Task: estimate the HSE result for an antimony substitutional adjacent to a zinc substitutional in Si-I (charge 0, spin 1/2, about Cs symmetry, nucleus: Si with 4 Si at 2.36 to 2.37 Å, 3.81 Å from the atom with the most spin, mean of 2 alike) (remark: probably depends on the cell's size).
Answer: Voronoi atomic spin population ρ 0.030 electrons, PAW-sphere s spin population of the atom 0.001 electrons, p-projected spin magnetization within the atom's PAW sphere 0.013 electrons and d-orbital spin population in the atom's PAW sphere 0.001 electrons